Computed values

thermal ALD of Co on Co(0001) using Co₂(CO)₈ and (CH₃)₂NNH₂, doses: 10 Pa for 2 s then 100 Pa for 10 s, with 5 s purges / a mean-field microkinetic model on optB88-vdW//rev-vdW-DF2 (worse than guessing on published processes) (remark: this model missed its lab check; the model has no sink for the precursor's carbon, so any that stays limits growth; saturation is unsure, as dense layers rebuild the surface; unlimited, CVD-like growth from an endless supply of gas, with solid C favoured) / net Co loading per cycle at T = 100 °C 77 atoms/nm² / net Co loading per cycle at T = 200 °C 29000 atoms/nm² / net Co loading per cycle at T = 300 °C 170000 atoms/nm² / net Co loading per cycle at T = 400 °C 150000 atoms/nm²
thermal ALD of CoSi2 on Co/Si-terminated CoSi2(110) from Co(EtCp)2, then SiH4, doses: 10 Pa for 2 s then 100 Pa for 10 s, with 5 s purges / a mean-field microkinetic model on optB88-vdW//rev-vdW-DF2 (worse than guessing on published processes) (remark: this model missed its lab check; growth from the precursor alone may be false; the model has no sink for the precursor's carbon, so any that stays limits growth; no growth of CoSi2, with solid SiC favoured; that may be false, as this functional puts deposition too far uphill) / net Co loading per cycle at T = 100 °C 0.00 atoms/nm² / net Si loading per cycle at T = 100 °C 0.00 atoms/nm² / net Co loading per cycle at T = 200 °C 0.00 atoms/nm² / net Si loading per cycle at T = 200 °C 0.00 atoms/nm² / net Co loading per cycle at T = 300 °C 0.0072 atoms/nm² / net Si loading per cycle at T = 300 °C 0.014 atoms/nm²